Calculated properties

Within DFT (r2SCAN), an O atom (bonded to 1 In, 1 Ga and 2 Zn at 1.88 to 2.57 Å) in a-InGaZnO$_{4}$ (cooling rate 3 K/ps) (defect-free, melt-quenched sample 8) (remark: such values missed their lab check; a learned potential made the glass) is found to have a quadrupole coupling C_Q of ¹⁷O of 3.89 MHz and a field-gradient asymmetry η of 0.50.